Computed values

## Li1 Os1 Sn1 V1 [F-43m]
PET-OMAD-S (machine-learned potential) results
formation energy per atom: -0.16 eV per atom

## In7AlSb8 [Pmm2], -4.5% uniaxial strain along [001]
DFT-r2SCAN results
remark: doubtful: the cells may differ in a second way, such as a distortion that only some of them made, so their differences needn't come from the stated change
average strain perpendicular to the loading direction: 1.795 %

## C1 Cl3 F3 Si1 [C2/m], at 1 GPa
r2SCAN+D3(BJ) results
remark: doubtful
harmonic mean of the directional hole effective masses: 2.286 m_e

## CsOsF6 (cesium hexafluoroosmate(V)) [R-3m], +1% uniaxial strain along [1-100]
AM05 results
remark: doubtful
electron effective mass: 5.44 m_e

## Sn1 U1 [R-3m], +1.6% uniaxial strain along [0001]
DFT-PBEsol results
average DOS within approximately ±0.2 eV of the Fermi level: 2.174 states/eV per atom
average Fermi velocity: 2.385 10⁵ m/s
spin polarization near E_F: 55.09 %
maximum site-projected spin moment: 1.774 Bohr magnetons
strain energy: 3.304 meV/atom
uniaxial stress σ (positive in tension): 2.923 GPa

## Ge1 Si7 [Cm], -0.8% biaxial strain in the (010) plane
DFT-PBEsol results
harmonic mean of the directional hole effective masses: 0.208 m_e
strain energy: 1.662 meV/atom
mean in-plane stress σ_∥ (positive = tensile): -1.624 GPa

## C3 Te2 [Cmce], at 4 GPa
r2SCAN+D3(BJ) results
remark: doubtful
calculated band-gap energy: 0.00 eV

## TaS2 [Fmm2]
rVV10 results
average DOS within approximately ±0.2 eV of the Fermi level: 0.818 states/eV per atom
average Fermi velocity: 2.475 10⁵ m/s